First-principles data

Crystal & Symmetry & System & Functional & DOS within ~0.2 eV of EF [states/eV per atom] \\
\hline
ordered PtIn1.5Al0.5 & Cmmm & (010) slab, 12.5-Å-thick slab & PBEsol & 0.529 \\